DFT results

We ran LAK on r2SCAN geometries on an O atom (bonded to 1 In and 2 Zn; to 1 In, 1 Ga and 2 Zn without the defect; 3.88 Å from the defect) at an O vacancy (charge 0; the missing O was bonded to 1 In, 1 Ga and 1 Zn; nearest metals In at 1.8 Å, Zn at 1.9 Å, Ga at 2.3 Å, In at 2.9 Å and In at 3.5 Å) in InGaZnO4 (amorphous) (remark: such values missed their lab check; a learned potential made the glass) and found that its nuclear quadrupole coupling constant C_Q of ¹⁷O is -2.48 MHz.
We ran CCSD(T)//ωB97X-D3(BJ) on gaseous Ni(PF3) (name: (trifluorophosphine)nickel) (remark: not checked against measurements; spin-contaminated) and found that its adiabatic electron affinity is 0.67 eV and its vertical electron detachment energy of the anion is 0.80 eV.
When Al (Fm-3m) (under a constant hydrostatic pressure of 4 GPa, in tension along [100], other stresses relaxed, stress and strain counted from the hydrostatic state) is calculated with DFT (r2SCAN), the volume change at 1% tensile strain is 0.4 %, the volume change at 2.5% tensile strain is 1.0 %, the volume change at 5% tensile strain is 2.1 %, the volume change at 7.5% tensile strain is 3.4 %, the volume change at 10% tensile strain is 4.8 % and the volume change at 12.5% tensile strain is 6.3 %.
When wurtzite GaN co-doped with Zn (12.5% of cation sites) and Mo (4.17% of cation sites) (stress-free, Ga40Zn6Mo2N48 SQS supercell, one configuration) is calculated with r2SCAN+rVV10 (remark: not checked against measurements), the k_t² is 1.6 %.
When a substrate-free layer, 1.17 nm thick, parallel to the (001) plane of WSi2 (I4/mmm) (9 atomic layers thick, Si surface and W subsurface layers on each side, 1.29 Å apart before relaxation) is calculated with DFT (r2SCAN), the Fermi-level DOS per atom is 0.296 states/(eV atom).
When the reaction Mo(CO)6 → Mo(CO)6* (between the inhibitors) at a full inhibitor layer of 2,2,6,6-tetramethyl-3,5-heptanedione (enol) (bound by Hthd → C11H19O2* + ½ H2; 1.3 per nm²) on clean W(110) surface (1.48 nm² of surface per supercell) is calculated with optB88-vdW//r2SCAN+rVV10 (remark: not checked against measurements), the ΔE_rxn (separated reactants → adsorbed products) is -2.90 eV.
When a random distribution of titanium vacancies in Ti3Al (P63/mmc) (Ti-site fraction 8%, overall site fraction 6.2/100) is calculated with DFT-PBEsol, the Fermi-level DOS per atom is 0.98 states/(eV atom).
When oxygen-deficient antipolar Pbca Hf0.5Zr0.5O2 with cation fractions of 3.12% Y and 3.12% Sc compensated by vacancies at 1.56% of the oxygen positions (stress-free, Hf15Zr15YScO63 SQS supercell, one configuration) is calculated with r2SCAN+rVV10 (remark: not checked against measurements), the total energy relative to the ferroelectric orthorhombic phase (Pca21) is -13.2 meV per formula unit.
We ran RPBE on r2SCAN geometries on aluminum diffusion by exchange with a vacancy in CoSi2 (Fm-3m) (substitutional on the Si site, paired with V_Si) (remark: not checked against measurements; a structure wasn't relaxed in its final electronic state) and found that its solute–vacancy binding energy (positive = attractive) is 0.11 eV.
When a neutral vacant silicon site in Mo3Si (Pm-3n) (reference state for the removed atom: pure Si) is calculated with r2SCAN+rVV10 on rescaled r2SCAN geometries (remark: not checked against measurements), the E_form is 3.9 eV.
We ran PBEsol ΔSCF on r2SCAN+rVV10 geometries on a surface Hf atom (bonded to 6 O; 3.3 Å below the surface's top heavy atom; one of 4 alike) of a-HfO2 functionalized with OH at 6.7 groups/nm² (remark: its lab check passed, but had no case like this; one small patch, and a learned potential made the glass; less sure for a transition metal in a compound) and found that its binding energy offset of the hafnium 4f7/2 photoemission peak from the substrate's own peak is 0.26 eV.
When CH3CCH adsorbed on the Mo/N-terminated (001) surface of β-Mo2N is calculated with optB88-vdW//rev-vdW-DF2 (remark: the same calculation in rev-vdW-DF2 missed its lab check), the Ead (negative = bound) is -2.68 eV and the formation energy with CH4(g) and H2(g) as reference states is 2.09 eV.
We ran scalar-relativistic MP2 on the molybdenum–ruthenium neutral-atom pair in isolation (lowest electronic state found, relative to the separated-atom limit) (remark: not checked against measurements) and found that its interaction energy at a separation of 1 Å is 178.1 eV, its interaction energy at a separation of 1.2 Å is 59.96 eV and its interaction energy at a separation of 1.3 Å is 32.41 eV.
We ran r2SCAN on HSE06 geometries on a defect pair of a vacant germanium site and hydrogen in an interstitial position in rutile GeO2 (P42/mnm) (charge -2, spin 1/2, about Cs symmetry, nucleus: Ge with 6 O at 1.77 to 1.96 Å, 4.34 Å from the atom with the most spin) (remark: the isotropic part lacks core polarization) and found that its isotropic hyperfine coupling A_iso of the ⁷³Ge nucleus is 1.52 MHz and its ⁷³Ge axial hyperfine parameter b (defined by A∥ = a + 2b) is 0.01 MHz.
When gaseous Ni(MeCp)⁺ (triplet, cation of: (methylcyclopentadienyl)nickel) is calculated with r2SCAN-D4//ωB97X-D3(BJ) (remark: the singlet is spin-contaminated, so the true gap is probably about twice this; a ground state's spin is unsure), the triplet-to-singlet electronic energy change is 0.32 eV.
When the aqueous conversion of [Co(C2H3N3)(H2O)5]²⁺ (octahedral, quartet, ligand bound by 1 ring N, protonated at ring N) to [Co(C2H3N3)(H2O)4]²⁺ (trigonal bipyramidal, quartet, ligand bound by 1 ring N, protonated at ring N) (balanced by liquid water; ligand, in any protonation state: 1,2,4-triazole) is calculated with ωB97M-V/SMD//B3LYP-D4 with no outer waters (remark: not checked against measurements), the standard ΔG at 25 °C is 26.8 kJ mol⁻¹.
When the first transition state in the aqueous cleavage of the Si-N bond of Si(SiH3)(NH2)2-NHSiH3 (a cluster model of silicon-rich nitride) by HF with H3O⁺ (3 further explicit waters, etchant at 1 mol/L, its parts already together, associative path; at this point: Si-F forms) is calculated with B3LYP-D4/C-PCM, the Si–N distance to the leaving group is 1.721 Å, the unsigned wavenumber of the imaginary mode is 80 1/cm, the bond-forming Si–F distance is 2.335 Å and the angle of the bond being formed to the leaving-group bond is 178 degrees.
When polar orthorhombic (Pca21) HfO2 with Sc on 12.5% of the cation sites and F on 6.25% of the anion sites (stress-free, one quasi-random Hf28Sc4O60F4 cell, uniform polarization reversal with oxygen crossing the cation planes, through Pbcm) is calculated with DFT-PBEsol (remark: the same calculation in r2SCAN+rVV10 missed its lab check; real films switch at far lower fields), the intrinsic coercive field for forward switching, from the steepest slope of the energy path is 16.3 MV/cm and the ideal coercive field from the steepest point of the switching energy profile, backward is 16.5 MV/cm.
When Ga-doped 4H-SiC (P6₃mc, 1.56% of C sites substituted, 7.6×10²⁰ cm⁻³) (charge-neutral periodic doping, hexagonal site bonded to 4 silicon atoms, cell fixed to the undoped r2SCAN lattice, dopant site symmetry 3m, no spin-orbit interaction) is calculated with DFT (r2SCAN) (remark: not checked against measurements; another form is close in energy, and other methods may prefer it), the computed mean energy of the minority-spin Ga p level in the gap (above the valence band edge) is 1.09 eV, the computed bottom of the minority-spin Ga p level in the gap (above the valence band edge) is 0.79 eV, the computed top of the minority-spin Ga p level in the gap (above the valence band edge) is 1.43 eV, the filling of the minority-spin Ga p level in the gap is 67 % and the share on Ga of the minority-spin Ga p level in the gap is 30 %.
We ran DFT-PBEsol on the (2 -1 1) surface of RuAl (Pm-3m) (unreconstructed, vicinal to Al-ended (100), second lowest-energy edge termination in PBEsol at midway chemical potentials, whose least coordinated atom is Al with 4 neighbours, with 1 more Al atom per period than the crystal and its terraces would have) (remark: not checked against measurements) and found that its surface formation energy (chemical potentials midway between the pure elements' limits) is 2.5 J m⁻².
When CCCO* → C2* + CO* on Rh(211) is calculated with optB88-vdW//rev-vdW-DF2 (remark: the same calculation in rev-vdW-DF2 missed its lab check), the ETS − EIS, with the adsorbed reactant as initial state is 0.51 eV.
When calcium incorporated on the indium sublattice in cubic In2O3 (charge +1, spin 1, on the In site with 6 O at a mean 2.18 Å, about Ci symmetry, nucleus: O with 4 In at 2.14 to 2.32 Å, 2.68 Å from the atom with the most spin, mean of 2 alike) is calculated with hybrid DFT (HSE06) (remark: a lower, rearranged state exists), the ¹⁷O A-tensor eigenvalue of smallest magnitude is 2.33 MHz, the intermediate-magnitude principal value of the ¹⁷O hyperfine tensor is 2.62 MHz, the ¹⁷O principal hyperfine coupling constant (largest in magnitude) is -28.6 MHz and the core contribution to the ¹⁷O Fermi contact term is 9.06 MHz.
When the ligand transfer F* + BCl3 → Cl* + BFCl2, which hands Cl to a top Al atom (originally bonded to 3 O and 3 F) on (0001) surface of fluorinated α-Al2O3, 15.3 F atoms/nm² (periodic surface cell, 1.37 nm² in area) is calculated with rev-vdW-DF2//r2SCAN+rVV10 (remark: r2SCAN+rVV10 missed its lab check on barriers; a surface atom is also pulled from its site), the activation energy Ea, referenced to the adsorbed state is 2.61 eV, the transition state energy with respect to the separated reactants is 2.35 eV, the ETS − E_products(ads) is 0.75 eV and the Ea,overall (largest rise from any state to a later one, incl. desorption) is 2.61 eV.
We ran r2SCAN + T-matrix and Boltzmann transport on tin incorporated on the silicon sublattice in 3C-SiC (charge state 0, 1×10²⁰ defects per cm³) (remark: this method missed its lab check) and found that its average inverse relaxation time for phonon-defect scattering at 2 THz (force-constant change ΔK only) is 0.013 ns⁻¹, its average inverse relaxation time for phonon-defect scattering at 3 THz (force-constant change ΔK only) is 0.084 ns⁻¹, its average inverse relaxation time for phonon-defect scattering at 4 THz (force-constant change ΔK only) is 0.40 ns⁻¹, its average inverse relaxation time for phonon-defect scattering at 6 THz (force-constant change ΔK only) is 5.4 ns⁻¹, its average inverse relaxation time for phonon-defect scattering at 8 THz (force-constant change ΔK only) is 46 ns⁻¹ and its average inverse relaxation time for phonon-defect scattering at 12 THz (force-constant change ΔK only) is 22 ns⁻¹.
When an O atom (bonded to 2 In and 1 Ga; 1.59 Å from the defect) at an O vacancy holding two H (charge +2; as one H on metal and a hydroxyl; the missing O was bonded to 4 In; nearest metals In at 2.1 Å, In at 2.2 Å, In at 2.3 Å, In at 2.6 Å and In at 3.6 Å) in amorphous InGaO_x (In/Ga = 2/1) is calculated with DFT (r2SCAN) (remark: such values missed their lab check; a learned potential made the glass), the nuclear quadrupole coupling constant C_Q of ¹⁷O is -2.94 MHz and the electric field gradient asymmetry parameter is 0.31.
When gaseous BCl(NMe3) (name: chloro(trimethylamine)boron) is calculated with ωB97M-V//ωB97X-D3(BJ), the ΔE_relax (cation, neutral geometry → cation geometry) is -0.78 eV.
When the reaction Ta(N(CH3)2)2* + H* → Ta(N(CH3)2)* + HN(CH3)2* on N-terminated ε-TaN(10-11) is calculated with harmonic transition-state theory on RPBE//rev-vdW-DF2 (remark: the saddle is only one stage's, and another may be higher; DFT didn't follow the whole path), the common logarithm of the rate constant of the forward reaction in s⁻¹ per site, at 200 °C and unit coverages is -11.2, the common logarithm of the rate constant of the forward reaction in s⁻¹ per site, at 300 °C and unit coverages is -7.0, the common logarithm of the rate constant of the forward reaction in s⁻¹ per site, at 400 °C and unit coverages is -4.0 and the log10(k_rev/s⁻¹) at 300 °C, per site at unit coverages is -1.5.
When a free-standing (001) film of 6 cation layers cut from polar orthorhombic (Pca21) Hf0.5Zr0.5O2 (polar axis c, Hf and Zr in alternate planes, with 1 × (NH2⁻ added on the positive face and H⁺ added on the negative face) per 26 Å² cell) is calculated with r2SCAN+rVV10 (remark: not checked against measurements), the expansion (+) or contraction (−) of the 1–2 cation layer spacing relative to bulk (numbering starts at the face the polarization points toward) is -4.4 %, the expansion (+) or contraction (−) of the 2–3 cation layer spacing relative to bulk (numbering starts at the face the polarization points toward) is -0.8 %, the expansion (+) or contraction (−) of the 3–4 cation layer spacing relative to bulk (numbering starts at the face the polarization points toward) is -0.7 %, the expansion (+) or contraction (−) of the 4–5 cation layer spacing relative to bulk (numbering starts at the face the polarization points toward) is 0.4 % and the expansion (+) or contraction (−) of the 5–6 cation layer spacing relative to bulk (numbering starts at the face the polarization points toward) is -1.3 %.
We ran DFT-PBEsol on interstitial O at the coincidence interface of C54 TiSi2(001) with bcc Ta(110) (1 solute atom per 1.18 nm², 6:15 surface cell match, 10.7° rotation, Ta strained by 1.6% and 0.2%, a < b < c setting) (remark: not checked against measurements; an idealized interface, with no sites tried inside the Ta) and found that its lowest segregation energy relative to an interstitial site in bulk TiSi2 (negative = favored) is -2.69 eV.
When the reaction AlI2* + F* + HI(g) → AlI3* + HF(g) at a top Al atom (originally bonded to 5 F) on amorphous-phase AlF3 (periodic surface cell, 1.39 nm² in area) is calculated with RPBE//r2SCAN+rVV10 (remark: not checked against measurements; a state may be metastable; one site of one small amorphous model), the energy change on ligand uptake is 1.13 eV.
We ran r2SCAN+rVV10 on a surface O atom (bonded to 3 Mo, and to Al of the adsorbate; 0.2 Å above the adsorbate-free surface's top heavy atom) beside intact adsorbed AlMe2Cl on p(2×1)-O/Mo(110) (0.5 ML, threefold hollow) (surface coverage 0.89 nm⁻²) (remark: at best metastable, as a reacted form is lower) and found that its min. O-Mo bond distance is 2.09 Å, its largest bonded O–Mo distance is 2.18 Å and its distance from surface O to the bonded Al atom of the adsorbate is 1.83 Å.
We ran HSE06 ΔSCF on r2SCAN geometries on the metal atom (of those within 4 Å) whose 1s level changes most at an O vacancy (charge +2) in amorphous InZnO_x (In/Zn = 1/3) (remark: not checked against measurements; a learned potential made the glass; without the cell's charged background, about 0.2 eV higher per unit of positive charge; some sites include a lasting rearrangement of the glass) and found that its ΔEB(Zn 2p) relative to the Zn average in the defect-free film (mean of 15 sites where the atom is Zn) is 0.43 eV, its Zn 2p CLS (min. of 15 Zn sites, site BE minus average Zn BE in the defect-free film) is 0.03 eV, its Zn 2p chemical shift with respect to the average Zn 2p binding energy in the defect-free film, highest of 15 sites where that atom is zinc is 0.70 eV, its average Zn 2p chemical shift for zinc bonded to 3 O (7 sites, relative to the mean zinc binding energy in the defect-free film) is 0.57 eV and its average Zn 2p chemical shift for zinc bonded to 4 O (8 sites, relative to the mean zinc binding energy in the defect-free film) is 0.31 eV.